Task: estimate the vdW-DF3-opt2 result for tetragonal MoTi2In [P4/mmm, #123].
Answer: V/N 17.1 Å3/atom